Ca3Ir3Ge8 [#12]
functional: r²SCAN
nearest-neighbour Ir–Ge distance: 2.44 Å
nearest-neighbour Ca–Ge distance: 3.02 Å

NbBi [#51]
functional: r2SCAN+rVV10
N(E_F): 0.60 per eV per atom